| crystal | space group | system | functional | result |
|---|---|---|---|---|
| Ba1 K1 Nb2 O6 | Fm-3m | - | DFT (r2SCAN) | density ρ 5.73 g/cm3; decomposition energy ΔEd (compound minus competing phases) -3 meV per atom; cohesive energy 6.26 eV atom⁻¹; density of states at the Fermi energy 0.19 per eV per atom |
| (100) Li2 O9 Ti4 surface | P21/m | - | DFT (r2SCAN) | ionization energy 7.0 eV |
| Sr3Ca2Ge | P4132 | wavelength: 633, thickness: 10 | DFT (r2SCAN) | b* value 6; metric chroma (C*) 7; α_sol (flat surface) 41 %; daylight transmittance at a film thickness of 10 nm 48 %; width of the hyperbolic energy window 0.00 eV; polarised reflectance contrast ΔR at 633 nm 0 points |
| Be2ClF7 | Cc | - | r2SCAN+rVV10 | shear modulus 10 GPa; Young's modulus 25 GPa |